At the r2SCAN level, orthorhombic yttrium tungstate shows a net magnetic moment of 0.0 μB/atom. At the r2SCAN level, hexagonal NiP2Zr2 [P63/mmc, No. 194] shows a volume of 16 Å³/atom. According to r²SCAN+U, rhombohedral Mo2NaO4Rb [R-3m, No. 166] has a largest atomic moment of 1.78 μB, a magnetisation of 0.00 T and a lead of parallel spins over the best other order of -68 meV per magnetic atom. According to r2SCAN, orthorhombic AgGaSTe [Pna21, No. 33] has a volume of 26 Å³/atom. According to r2SCAN, trigonal Al13N14Sc [P3, No. 143] has a static dielectric constant of 9. According to r²SCAN+U, the (110) surface of Na2BiNi2V3O12 [I41/acd] has a surface energy of 0.9 J/m2. At the Boltzmann equation in r²SCAN+rVV10 level, AgAl3Sb2Te2 [Pmc21] (temperature: 300) shows a mean lattice thermal conductivity at 300 K by the Boltzmann equation in r2SCAN of 2.58 W/(m K), a lattice thermal conductivity in r2SCAN with dispersion forces at 300 K in the worst direction of 0.93 W/(m K), a ratio of the lattice thermal conductivity in r2SCAN with dispersion forces at 300 K in the best direction to that in the worst of 4.4, a mean width of the phonons, as a share of their frequency, in r2SCAN with dispersion forces at 300 K of 1.6 % and a share of the lattice thermal conductivity that is tunnelling between modes at 300 K by the Boltzmann equation in r2SCAN of 3.99 %. At the r2SCAN level, monoclinic bismuth vanadate (BiVO4) [P21/c, No. 14] shows a formation energy of -2.0 eV/atom.